hcp Ru (10-13)[1-210] symmetric tilt grain boundary containing O (most stable site, solute coverage of 1 atom per 0.67 nm²) was studied in DFT (r2SCAN), where its nearest Ru neighbour distance from the O solute equals 1.95 angstrom, its Bader charge of the O solute equals -1.01 e and its Voronoi polyhedral volume of the O solute atom equals 9.3 Å3.